{"compound": "Au3V2", "space_group": "No. 139", "method": "r2SCAN-L", "average volume per atom [Å^3/atom]": 16.0}
{"compound": "L21 GaIr2Mn", "method": "MS-PBEl", "average volume per atom [Å^3/atom]": 13.6}
{"compound": "Fe2NbBa3S9", "space_group": "No. 164", "system": "under 0.5 GPa pressure", "method": "GGA-PBEsol", "average volume per atom [Å^3/atom]": 20.6}
{"compound": "TiRe3S4Se4", "space_group": "P3m1", "method": "HSE06+D3(BJ)", "average volume per atom [Å^3/atom]": 18.2}
{"compound": "SiBi3O7", "space_group": "No. 20", "method": "MACE-MPA-0 (machine-learned potential)", "average volume per atom [Å^3/atom]": 13.8}
{"compound": "LuSc5Se4P4", "space_group": "P-1", "method": "r²SCAN", "average volume per atom [Å^3/atom]": 22.7}
{"compound": "CdZnH4F8", "space_group": "No. 22", "method": "HSE", "average volume per atom [Å^3/atom]": 9.6}
{"compound": "Si2CO6", "space_group": "C2", "system": "+1.5% biaxial strain in the (001) plane", "method": "GGA-PBEsol", "average volume per atom [Å^3/atom]": 10.6}
{"compound": "Bi4HgZnRb4Cs4", "space_group": "No. 12", "system": "under 1 GPa pressure", "method": "MACE-MPA-0+D3(BJ) (machine-learned potential)", "average volume per atom [Å^3/atom]": 47.4}
{"compound": "Au3Cr", "space_group": "No. 221", "system": "parallel spin alignment", "method": "MS0", "average volume per atom [Å^3/atom]": 16.4}
{"compound": "Pb2FeTaO6", "space_group": "P4/mmm", "method": "MS2", "remark": "not the ground state; doubtful: the run may have ended in a false, metastable or unconverged electronic or spin state", "average volume per atom [Å^3/atom]": 12.3}
{"compound": "Sn2Ge2Si3", "space_group": "No. 160", "method": "SevenNet-l3i5 (machine-learned potential)", "average volume per atom [Å^3/atom]": 25.3}